DFT results

Crystal, System, Functional, Remark, Initial-state Zn 1s core-level shift (CLS) from the mean Zn binding energy in the defect-free film [eV], Initial-state Zn 1s core-level shift (CLS) from the same atom's binding energy in the pristine structure [eV]
"a-InGaZnO4 (low density, 4.75 g/cc)", "Zn atom (bonded to 4 O; 3.98 Å from the defect) at an O vacancy holding one H (charge -1; as H on metal; the missing O was bonded to 3 In; nearest metals In at 1.6 Å, In at 1.9 Å, In at 2.1 Å, Zn at 3.0 Å and Zn at 3.3 Å)", DFT-r2SCAN, "not checked against measurements; a learned potential made the glass; it may ionize in a larger cell; metals trap two of the electrons, and in HSE06 such forms are almost never as stable as charge +1; without the cell's charged background, about 0.2 eV higher per unit of positive charge; with the core hole its sign may differ", 0.01, -0.07